DFT results

Compound, Space group, Theory, Result
tetragonal SnSr4P, "P4/mmm, No. 123", r²SCAN, volume 37 Å³/atom
monoclinic MnBa2O3, "C2/c, No. 15", r²SCAN+SOC, magnetic anisotropy constant 0.0058 MJ/m³; magnetic anisotropy energy 0.0039 meV per magnetic atom